formula & space group & case & theory & result \\
\hline
Rb24La7ReO24 & Pm & - & r²SCANh & E$_{form}$ -1.9 eV atom⁻¹ \\
B$_7$Mo$_2$Ni$_{21}$ & Fm$\bar{3}$m & (100) facet & DFT-r2SCAN & vacuum work function 4.5 eV \\
Ca3Zn3Sb4 & I-43d & - & DFT-r2SCAN & calculated bandgap energy 0.7 eV \\
GdKO$_2$ & R$\bar{3}$m & - & r²SCAN+U ΔSCF, scaled to measurement & estimated E$_{abs}$ (Ce³⁺, lowest 4f→5d) 2.33 eV \\
B$_2$Nb$_3$SiW$_2$ & Fmm2 & - & DFT-r2SCAN & shear modulus G 178 GPa; Young's modulus 437 GPa \\
Al$_6$Cd$_6$Cu$_6$GeS$_{17}$ & Cm & - & r²SCANh & volume 21 Å3/atom \\
InNb$_3$O$_8$ & P$\bar{1}$ & - & r²SCAN+rVV10 & E$_{form}$ -2.7 eV atom⁻¹ \\
CuPd$_5$Pt$_2$Si$_8$Sr$_2$ & C2 & - & DFT-r2SCAN & calculated density 7.17 g/cm^3; E$_{compound}$ − E$_{competing}$ phases 75 meV atom⁻¹; E$_{coh}$ per atom 4.86 eV atom⁻¹; total DOS at the Fermi energy 0.31 per eV per atom \\
BiK$_2$O$_6$Pa & Fm$\bar{3}$m & - & DFT-r2SCAN & magnetization M 0.0 μB/atom \\
Al$_3$AuCu$_3$GaO$_8$ & R$\bar{3}$m & - & DFT-r2SCAN & optical dielectric constant calculated with r2SCAN 5.83 \\
CdGe$_2$P$_4$Zn & I$\bar{4}$ & - & DFT-r2SCAN & shear modulus G 46 GPa; Young's modulus 116 GPa \\
BeCo$_3$Ge$_3$Ni$_2$ & P6$_3$/mmc & - & DFT-r2SCAN & largest atomic magnetic moment 1.04 μB; net magnetization 0.28 T; magnitude of the spin polarisation P at the Fermi energy 6 %; min(E$_{non}$-FM) − E$_{FM}$ 21 meV per magnetic atom \\